Calculated properties

compound & symmetry & case & functional & remark & result \\
\hline
Ti$_{5}$Cr & No. 65 & - & PBEsol & - & DOS within ~0.2 eV of E$_{F}$ 1.294 states/eV per atom \\
MnCoZn$_{2}$ & No. 139 & 3 GPa & WC & - & DOS within ~0.2 eV of E$_{F}$ 0.562 states/eV per atom; average electron speed at the Fermi level 4.213 10⁵ m/s; spin polarisation in the vicinity of the Fermi level -37.49 %; maximum local spin moment 3.117 μ_B \\
1T-niobium diselenide & No. 164 & - & GFN1-xTB (tight binding) & - & DOS within ~0.2 eV of E$_{F}$ 1.208 states/eV per atom; average electron speed at the Fermi level 2.063 10⁵ m/s \\
MoPtSe$_{2}$Te$_{2}$ & No. 164 & at the lattice parameters of HfPtSe$_{2}$Te$_{2}$ & rev-vdW-DF2 & doubtful: the average over energy may be far from the value at the Fermi level itself, and can even change the other way & DOS within ~0.2 eV of E$_{F}$ 0.566 states/eV per atom \\
Hf$_{7}$In & No. 65 & 3 GPa & GAM & - & DOS within ~0.2 eV of E$_{F}$ 1.089 states/eV per atom \\
Co5Pt4Ni & Pmmm & - & r²SCAN+rVV10 & - & DOS within ~0.2 eV of E$_{F}$ 0.709 states/eV per atom; spin polarisation in the vicinity of the Fermi level -55.71 %; maximum local spin moment 2.131 μ_B; atomic orbital magnetic moment (most magnetic element) 0.083 μ_B \\
Ge2Se3 & R-3 & - & HSE06 & - & DOS within ~0.2 eV of E$_{F}$ 0.454 states/eV per atom \\
InAl$_{4}$N$_{2}$As$_{3}$ & No. 119 & - & r2SCAN & - & DOS within ~0.2 eV of E$_{F}$ 0.098 states/eV per atom; G$_{VRH}$ 45.84 GPa; aggregate Young's modulus Y (VRH) 119.3 GPa; elastic stiffness c11 169.0 GPa; elastic stiffness c12 69.48 GPa; elastic stiffness c13 78.90 GPa \\
Ta$_{3}$W$_{2}$Mo$_{3}$ & No. 47 & +1% equibiaxial strain in (001) & rev-vdW-DF2 & - & DOS within ~0.2 eV of E$_{F}$ 0.515 states/eV per atom; elastic strain energy 4.622 meV/atom; ⟨σ$_{∥}$⟩ (tension positive) 4.694 GPa \\
Lu$_{3}$PBi$_{2}$ & No. 164 & - & vdW-DF & - & DOS within ~0.2 eV of E$_{F}$ 0.214 states/eV per atom \\
Ca$_{2}$LaPt$_{2}$PdGa$_{3}$ & No. 38 & - & optPBE-vdW & doubtful: it relaxed to a cell whose proportions differ from the given one's by over 8% & DOS within ~0.2 eV of E$_{F}$ 0.526 states/eV per atom \\
PtCoPb$_{2}$O$_{6}$ & No. 148 & - & PBEsol & - & DOS within ~0.2 eV of E$_{F}$ 0.547 states/eV per atom; spin polarisation in the vicinity of the Fermi level -8.39 %; maximum local spin moment 0.356 μ_B \\
Co$_{2}$Sn$_{3}$ & No. 167 & - & BEEF-vdW & - & DOS within ~0.2 eV of E$_{F}$ 0.868 states/eV per atom \\
CoNi$_{4}$Ag$_{3}$ & No. 35 & at the lattice parameters of CoNi$_{4}$Cu$_{3}$ & PBEsol & - & DOS within ~0.2 eV of E$_{F}$ 1.066 states/eV per atom; spin polarisation in the vicinity of the Fermi level -66.54 %; maximum local spin moment 1.544 μ_B \\
W2ReS4Se2 & Cm & at 1 GPa & r²SCAN+D3(BJ) & - & DOS within ~0.2 eV of E$_{F}$ 0.488 states/eV per atom \\
Ga3AsTe3 & R3m & at 1.5 GPa & BEEF-vdW & doubtful: it relaxed to a cell whose proportions differ from the given one's by over 8% & DOS within ~0.2 eV of E$_{F}$ 0.087 states/eV per atom \\
Zn$_{2}$InBi$_{2}$ & No. 139 & - & r2SCAN & - & DOS within ~0.2 eV of E$_{F}$ 0.318 states/eV per atom \\
Fe$_{3}$Co$_{2}$Pd & No. 164 & - & r2SCAN & - & DOS within ~0.2 eV of E$_{F}$ 0.997 states/eV per atom; spin polarisation in the vicinity of the Fermi level -72.09 %; maximum local spin moment 3.122 μ_B \\
Y4Ag3Cd & P4/mmm & - & r2SCAN & - & DOS within ~0.2 eV of E$_{F}$ 0.632 states/eV per atom \\
Pd2GeSi & Pmma & - & LDA & - & DOS within ~0.2 eV of E$_{F}$ 0.243 states/eV per atom \\
YCu$_{2}$Sn$_{2}$ & No. 129 & biaxially strained by +2% in the (001) plane, cell otherwise fixed & HSE06 & doubtful & DOS within ~0.2 eV of E$_{F}$ 0.267 states/eV per atom \\
Ru5Pt2Ni & R-3m & - & SCAN+rVV10 & - & DOS within ~0.2 eV of E$_{F}$ 1.097 states/eV per atom; spin polarisation in the vicinity of the Fermi level -12.59 %; maximum local spin moment 1.126 μ_B \\
CrPt4Ni3 & I4/mmm & - & r2SCAN & - & DOS within ~0.2 eV of E$_{F}$ 0.943 states/eV per atom; spin polarisation in the vicinity of the Fermi level -39.34 %; maximum local spin moment 2.875 μ_B \\
Cr2NbWN4 & P3m1 & +0.8% biaxial strain in the (0001) plane & r²SCAN+rVV10 & - & DOS within ~0.2 eV of E$_{F}$ 0.378 states/eV per atom \\
AuCd-type MoPt & - & - & mBEEF & - & DOS within ~0.2 eV of E$_{F}$ 0.620 states/eV per atom; average electron speed at the Fermi level 4.122 10⁵ m/s \\
Ta$_{2}$GaC MAX phase & - & - & PBEsol & - & DOS within ~0.2 eV of E$_{F}$ 0.376 states/eV per atom \\
MgTiZn & No. 129 & at the lattice parameters of MgHfZn & HSE06 & - & DOS within ~0.2 eV of E$_{F}$ 0.525 states/eV per atom \\
CrMn3 & Pm-3m & - & PBEsol & - & DOS within ~0.2 eV of E$_{F}$ 1.317 states/eV per atom; average electron speed at the Fermi level 3.972 10⁵ m/s; G$_{VRH}$ 111.8 GPa; aggregate Young's modulus Y (VRH) 298.3 GPa; elastic stiffness c11 382.3 GPa; elastic stiffness c12 256.9 GPa \\
CrRuFeAl & No. 216 & - & TM & - & DOS within ~0.2 eV of E$_{F}$ 0.766 states/eV per atom; average electron speed at the Fermi level 1.435 10⁵ m/s; spin polarisation in the vicinity of the Fermi level 94.78 %; maximum local spin moment 1.205 μ_B \\
WCo$_{3}$Si$_{5}$ & No. 119 & - & AM05 & - & DOS within ~0.2 eV of E$_{F}$ 0.280 states/eV per atom \\
InGeSb & No. 8 & - & PBEsol & - & DOS within ~0.2 eV of E$_{F}$ 0.402 states/eV per atom \\
Co$_{3}$Ga & No. 225 & - & LDA (VWN) & - & DOS within ~0.2 eV of E$_{F}$ 1.374 states/eV per atom; average electron speed at the Fermi level 1.966 10⁵ m/s; spin polarisation in the vicinity of the Fermi level -66.13 %; maximum local spin moment 1.652 μ_B \\